DFT results

According to transition-state theory on optB88-vdW//r2SCAN+rVV10, the reaction O-H* + Ru(EtCp)2 → O-Ru(EtCp)* + EtCpH (Ru(EtCp)2 = bis(ethylcyclopentadienyl)ruthenium) at a full inhibitor layer of acetic acid (bound by AcOH + OH* → C2H3O2* + H2O; 0.7 per nm²) on methylated a-SiO$_2$ representing SiOCH, with surface densities of 2.8 nm⁻² for Si-CH$_3$ and 1.4 nm⁻² for OH (supercell area 1.45 nm², p$_{gas}$ = 10 Pa) (remark: not checked against measurements; one patch of a glass that a learned potential made; the slab may have a lower form; with estimated vibrations) has an Arrhenius parameter E$_a$ for the rate constant from the adsorbed state at 250 °C of 2.10 eV, a log10 of the rate constant from the adsorbed state in s⁻¹ at 250 °C of -7.0, a decadic logarithm of the reverse reaction rate constant, k in s⁻¹, at 250 °C of 7.3, an Arrhenius desorption energy E$_{des}$ of the gaseous product, T = 250 °C of 1.52 eV, a base-10 logarithm of the product desorption rate constant in s⁻¹ at 250 °C of 4.6 and a base-10 logarithm of the reactive sticking coefficient, 250 °C of -19.9.